Calculated properties

Compound  Symmetry  Case  Method  Remark  Result
La6YS8  I4/mmm, no. 139  point defect Y_i^0, 30-site supercell, all Δμ = 0 relative to the elemental phases  PET-MAD-S 1.6 (machine-learned potential)  -  formation energy -1.55 eV
Cs3KV4N8  P-4m2  -  DFT (PBEsol)  doubtful  hole mass (harmonic mean over directions) 0.255 m_e
Sc3NiAu2  P-3m1, no. 164  (10-10) surface plane, film thickness 12.1 Å  BLYP  -  work function 3.10 eV
Mg8Bi  I4/mmm, no. 139  (101) surface plane, film thickness 12.1 Å  HSE06 hybrid DFT  -  calculated band gap 0.00 eV